DFT results

| formula | space group | case | method | distance from the Cr atom to its nearest neighbour, N (charge -2) [Å] | displacement of the Cr atom from the lattice site (charge -2) [Å] |
|---|---|---|---|---|---|
| Si2CN4 (silicon carbodiimide nitride) | Aea2, orthorhombic | Cr_{Si} | HSE06 | 2.00 | 0.32 |